Calculations on a solid solution of 40 mol% GaP in GaAs, Be-doped at a level of 10^18.25 cm⁻³, after growth at 900 °C with anion share 0.4 with HSE (33% exact exchange) defect energies in mass action yield a log10 of the holes per cm³ of 18.18 and a supersaturation of -0.658 eV.